DFT results

Task: estimate the PBE0-D3(BJ)//ωB97X-D3(BJ) result for the gas-phase dissociative ionization e⁻ + InClBr2 → InClBr⁺ + Br + 2 e⁻ (remark: not checked against measurements).
Answer: 0 K thermochemical threshold energy 11.10 eV